When Sn2SiGeC4 (P-4m2) is calculated with DFT-PBEsol, the a-axis length is 3.347 Å and the cell parameter along the c axis is 9.538 Å.

We ran DFT-PBE on N_O (next to 2 Pb) in Ba2ZrPbO6 (P4/mmm) (1/24 substitution) and found that its a-axis length is 6.057 Å, its cell parameter along the c axis is 4.295 Å, its average distance from the impurity site to the 2 nearest atoms is 2.160 Å and its change in average atomic volume is 0.546 %.